DFT results

Within r2SCAN+rVV10, gaseous AlBr3 is found to have a dimer formation energy from two monomers per dimer, negative if bound of -1.28 eV.
gaseous GaF2I was studied in ωB97M-V//r2SCAN+rVV10 (remark: only r2SCAN+rVV10 has a lab check's verdict), where its dimer formation energy from two monomers per dimer, negative if bound equals -1.70 eV.
gaseous InF2Br was studied in HSE06-D3(BJ)//r2SCAN+rVV10 (remark: only r2SCAN+rVV10 has a lab check's verdict), where its dimer formation energy from two monomers per dimer, negative if bound equals -1.97 eV.